First-principles data

When a neutral gold-site vacancy in AuMg3N (Pm-3m, #221) (40-atom simulation cell) is calculated with DFT (r2SCAN), the average outward movement of the atoms coordinating the defect site is 0.089 Å and the largest atomic shift in the host crystal is 0.089 Å.

We ran DFT (r2SCAN) on a neutral sodium-site vacancy in Na2ZrF6 (sodium hexafluorozirconate(IV)) (P-31m, #162) (27-atom simulation cell) and found that its average outward movement of the atoms coordinating the defect site is 0.131 Å and its largest atomic shift in the host crystal is 0.372 Å.

When a neutral ruthenium-site vacancy (site 4 of 4) in Ir2Nb3Ru7 (P-4m2, #115) (48-atom simulation cell) is calculated with DFT (r2SCAN), the average outward movement of the atoms coordinating the defect site is -0.016 Å and the largest atomic shift in the host crystal is 0.042 Å.

When a neutral carbon-site vacancy in monoclinic barium carbonate (40-atom simulation cell) is calculated with hybrid DFT (HSE06), the average outward movement of the atoms coordinating the defect site is -0.363 Å and the largest atomic shift in the host crystal is 1.062 Å.

We ran DFT (r2SCAN) on a neutral Hf vacancy (6-fold site) in Hf3Si2 (P4/mbm) (30-atom cell) and found that its average outward movement of the atoms coordinating the defect site is -0.027 Å and its largest atomic shift in the host crystal is 0.054 Å.

We ran DFT (PBEsol) on a neutral P vacancy (site 2 of 2) in Al4NP2As (Cm) (32-atom cell) and found that its average outward movement of the atoms coordinating the defect site is -0.216 Å and its largest atomic shift in the host crystal is 0.370 Å.

When a neutral aluminum-site vacancy (site 1 of 4) in Al4CuNi2 (R3m, #160) (28-atom simulation cell) is calculated with DFT (r2SCAN), the average outward movement of the atoms coordinating the defect site is 0.001 Å and the largest atomic shift in the host crystal is 0.042 Å.

When a neutral lanthanum-on-gallium antisite defect (5-fold site) in Ga3La2Pt4Zn (P-4m2, #115) (30-atom simulation cell) is calculated with DFT (r2SCAN), the average outward movement of the atoms coordinating the defect site is 0.219 Å and the largest atomic shift in the host crystal is 0.374 Å.

When a neutral nickel-site vacancy in NiTa3 (Pm-3n, #223) (32-atom simulation cell) is calculated with DFT (r2SCAN), the average outward movement of the atoms coordinating the defect site is 0.001 Å and the largest atomic shift in the host crystal is 0.022 Å.

We ran DFT (r2SCAN) on a neutral Ge vacancy (site 1 of 4) in Y4Ge7 (P21) (44-atom cell) and found that its average outward movement of the atoms coordinating the defect site is -0.991 Å and its largest atomic shift in the host crystal is 1.918 Å.

When a neutral Sb vacancy (site 1 of 2) in Ca8Sb5P (I-4) (28-atom cell) is calculated with DFT (r2SCAN), the average outward movement of the atoms coordinating the defect site is 0.187 Å and the largest atomic shift in the host crystal is 0.260 Å.

When a neutral germanium-site vacancy in GeN2Sr (P21/c, #14) (32-atom simulation cell) is calculated with hybrid DFT (HSE06), the average outward movement of the atoms coordinating the defect site is 0.268 Å and the largest atomic shift in the host crystal is 0.763 Å.

When a neutral Ag vacancy (site 1 of 2) in BaAg2GeSSe3 (P1) (32-atom cell) is calculated with DFT (r2SCAN), the average outward movement of the atoms coordinating the defect site is 0.076 Å and the largest atomic shift in the host crystal is 0.414 Å.

When a neutral aluminum-on-indium antisite defect (next to 2 N and 2 P) in Al2In2N3P (Pm, #6) (-2.4% biaxial epitaxial strain on (001) (ordered-phase indexing), 32-atom simulation cell) is calculated with DFT (PBEsol), the average outward movement of the atoms coordinating the defect site is -0.206 Å and the largest atomic shift in the host crystal is 0.221 Å.

We ran DFT (r2SCAN) on a neutral potassium-site vacancy (5-fold site) in K4O4Th (C2/m, #12) (27-atom simulation cell) and found that its average outward movement of the atoms coordinating the defect site is 0.131 Å and its largest atomic shift in the host crystal is 0.189 Å.

We ran DFT (r2SCAN) on a neutral Zn-on-Li antisite in RbLiZnSe2 (I-4m2) (25-atom cell) and found that its average outward movement of the atoms coordinating the defect site is -0.049 Å and its largest atomic shift in the host crystal is 0.104 Å.

We ran DFT (r2SCAN) on a neutral scandium-on-gold antisite defect in Au4ScZn3 (P4/mmm, #123) (32-atom simulation cell) and found that its average outward movement of the atoms coordinating the defect site is -0.012 Å and its largest atomic shift in the host crystal is 0.242 Å.

When a neutral strontium-site vacancy in Al6PtSr (P4/mmm, #123) (32-atom simulation cell) is calculated with DFT (r2SCAN), the average outward movement of the atoms coordinating the defect site is -0.037 Å and the largest atomic shift in the host crystal is 0.124 Å.

When a neutral In vacancy (site 4 of 6) in In2NP (P3m1) (36-atom cell) is calculated with DFT (r2SCAN), the average outward movement of the atoms coordinating the defect site is 0.412 Å and the largest atomic shift in the host crystal is 0.659 Å.

When a neutral rhodium-site vacancy (next to 1 Al and 11 Rh) in AlRh8 (I4/mmm, #139) (27-atom simulation cell) is calculated with DFT (r2SCAN), the average outward movement of the atoms coordinating the defect site is -0.020 Å and the largest atomic shift in the host crystal is 0.091 Å.

When a neutral rubidium-site vacancy in Cl6In2RbSc (R3, #146) (40-atom simulation cell) is calculated with DFT (PBEsol), the average outward movement of the atoms coordinating the defect site is -0.027 Å and the largest atomic shift in the host crystal is 0.676 Å.

We ran r2SCAN+rVV10 on a neutral selenium-site vacancy (site 3 of 7) in Mo3Se7TaTe (Cm, #8) (24-atom simulation cell) and found that its average outward movement of the atoms coordinating the defect site is -0.141 Å and its largest atomic shift in the host crystal is 0.178 Å.

We ran DFT (r2SCAN) on a neutral potassium-site vacancy (6-fold site) in Br6K4Mn (R-3c, #167) (44-atom simulation cell) and found that its average outward movement of the atoms coordinating the defect site is 0.006 Å and its largest atomic shift in the host crystal is 0.120 Å.

We ran r2SCAN+rVV10 on a neutral sulfur-site vacancy in ordered MoS0.5Se1.5 (Pmm2, #25) (48-atom simulation cell) and found that its average outward movement of the atoms coordinating the defect site is -0.019 Å and its largest atomic shift in the host crystal is 0.076 Å.